Simulation summary

Within transition-state theory on HSE06-D3(BJ)//r²SCAN+rVV10, the reaction GeCl2(g) → GeCl2* (addition to dangling bonds; the Ge atom bridges the two sites) at the two atoms of one dimer (bare Si and bare Si) on Si(001)-(2×1):H surface, apart from the reacting sites (lateral cell area of 2.36 nm²) (remark: r2SCAN+rVV10 missed its lab check on barriers; a barrierless path may exist; a lower path may exist) is found to have a base-10 logarithm of the rate constant (s⁻¹) at 400 °C, with the adsorbed state as the initial state of 2.0, a base-10 logarithm of the rate constant (s⁻¹) at 600 °C, with the adsorbed state as the initial state of 4.5, a base-10 logarithm of the rate constant (s⁻¹) at 800 °C, with the adsorbed state as the initial state of 6.0 and a base-10 logarithm of the rate constant (s⁻¹) at 1000 °C, with the adsorbed state as the initial state of 7.1.
Within transition-state theory on HSE06-D3(BJ)//r²SCAN+rVV10 with a CCSD(T) cluster correction, the etch step (*N)2(*NH)SiF + HCl(g) + NH3(g) → (*N)2SiClF···*NH2 + NH3(g) (HCl adding across the Si-N back bond (to *NH), with NH3 as the proton's relay) on NH₂/NH-terminated β-Si₃N₄(0001) (6.0 NH₂/nm², 6.0 NH/nm²) (1.50 nm² slab model) (remark: r2SCAN+rVV10 missed its lab check on barriers; a higher saddle may lie on the way; the saddle covers only a later part of the step) is found to have a log10 rate constant for passage from the start of the path through the transition state (s⁻¹, T = 25 °C) of -30.9, a log10 rate constant for passage from the start of the path through the transition state (s⁻¹, T = 250 °C) of -12.3 and a log10 rate constant for passage from the start of the path through the transition state (s⁻¹, T = 600 °C) of -2.3.
Within transition-state theory on HSE06-D3(BJ)//r²SCAN+rVV10, the reaction O-Si(SiCl3)Cl2* + H2O + H2O → O-Si(SiCl3)Cl(OH)* + HCl + H2O (co-reactant's ligand exchange; following O-H* + Si2Cl6 → O-Si(SiCl3)Cl2* + HCl; the grafted Si is bonded to one O of the surface; SiCl3 = trichlorosilyl) on SiO₂(101) surface (α-cristobalite) bearing 4.9 OH/nm² as single silanols (lateral cell area of 1.63 nm²) (remark: r2SCAN+rVV10 missed its lab check on barriers; the products lie above the transition state) is found to have a base-10 logarithm of the rate constant (s⁻¹) at 100 °C, with the adsorbed state as the initial state of 2.6, a base-10 logarithm of the rate constant (s⁻¹) at 200 °C, with the adsorbed state as the initial state of 4.3, a base-10 logarithm of the rate constant (s⁻¹) at 300 °C, with the adsorbed state as the initial state of 5.4 and a base-10 logarithm of the rate constant (s⁻¹) at 400 °C, with the adsorbed state as the initial state of 6.2.
The reaction GeH3* → GeH* + H2(g) (elimination from an adsorbed fragment; the group's H leaves with one of its own H atoms) at the two atoms of one dimer (Ge-GeH3 and Ge-H) on otherwise H-covered Ge(001)-2×1 (2.56 nm² cell) was studied in transition-state theory on r²SCAN+rVV10 (remark: not checked against measurements; a higher saddle may lie on the way; the surface rearranged as it relaxed), where its decadic logarithm of the kinetic constant for passing over the barrier, k in s⁻¹, at 300 °C equals -1.4, its decadic logarithm of the kinetic constant for passing over the barrier, k in s⁻¹, at 400 °C equals 0.8 and its decadic logarithm of the kinetic constant for passing over the barrier, k in s⁻¹, at 500 °C equals 2.4.
The reaction SiHCl3(g) → SiHCl2* + Cl* (dissociative adsorption; SiHCl2 goes to the Si atom and Cl to the Ga atom) at the two atoms of one dimer (bare Si and bare Ga) on Si(001)-(2×1):H surface, apart from the reacting sites (lateral cell area of 2.36 nm²) was studied in transition-state theory on HSE06-D3(BJ)//r²SCAN+rVV10 (remark: r2SCAN+rVV10 missed its lab check on barriers), where its base-10 logarithm of the rate constant (s⁻¹) at 800 °C, with the adsorbed state as the initial state equals 9.8 and its base-10 logarithm of the rate constant (s⁻¹) at 1000 °C, with the adsorbed state as the initial state equals 10.1.
Within transition-state theory on rev-vdW-DF2//r²SCAN+rVV10, the reaction CH3* + H* → CH4(g) (recombinative desorption) at two neighbouring top atoms (Si-CH3 and Si-H) on 4H-SiC(0001) slab with the remaining surface sites capped by H atoms (lateral cell size 0.98 nm²) (remark: r2SCAN+rVV10 missed its lab check on barriers; a spin crossing wasn't calculated) is found to have a barrier-crossing rate constant at 1100 °C expressed as log10(k/s⁻¹) of 2.2, a barrier-crossing rate constant at 1350 °C expressed as log10(k/s⁻¹) of 4.0 and a barrier-crossing rate constant at 1600 °C expressed as log10(k/s⁻¹) of 5.3.
Within transition-state theory on rev-vdW-DF2//r²SCAN+rVV10, the reaction Ge2H6(g) + H* → GeH3* + GeH4(g) (exchange with a surface group; the molecule's Ge atom gives one of its own H atoms to the leaving group, and takes the surface's) at a surface Si atom on H-covered Si₀.₅Ge₀.₅(001)-2×1, coherently strained to Si (−2.0% in-plane strain) (lateral cell area of 2.36 nm²) (remark: not checked against measurements; a lower path may exist; one random arrangement of the alloy) is found to have a base-10 logarithm of the rate constant (s⁻¹) at 800 °C, with the adsorbed state as the initial state of 5.8.
The reaction NH3(g) → NH2* + H* (dissociative adsorption; NH2 goes to the Ga atom and H to the N atom) at two bonded surface atoms (bare Ga and bare N) on clean Al0.25Ga0.75N(10-10) (1.29 nm² cell) was studied in transition-state theory on rev-vdW-DF2//r²SCAN+rVV10 (remark: r2SCAN+rVV10 missed its lab check on barriers; one random arrangement of the alloy; the adsorbed state is at another site), where its base-10 logarithm of the rate constant (s⁻¹) at 700 °C, with the adsorbed state as the initial state equals 7.8, its base-10 logarithm of the rate constant (s⁻¹) at 900 °C, with the adsorbed state as the initial state equals 8.8 and its base-10 logarithm of the rate constant (s⁻¹) at 1100 °C, with the adsorbed state as the initial state equals 9.5.
The reaction SiMe3* → SiMe2* + Me* (further dissociation; following SiMe3(NMe2) → SiMe3* + NMe2*; the grafted Si is bonded to one Al of the surface) on bare Al(111) (1.10 nm² cell) was studied in transition-state theory on rev-vdW-DF2//r²SCAN+rVV10 (remark: not checked against measurements), where its log10 kIS→TS (k in s⁻¹, IS = start of the path) at 100 °C equals -2.7, its log10 kIS→TS (k in s⁻¹, IS = start of the path) at 200 °C equals 0.5, its log10 kIS→TS (k in s⁻¹, IS = start of the path) at 300 °C equals 2.7 and its log10 kIS→TS (k in s⁻¹, IS = start of the path) at 400 °C equals 4.2.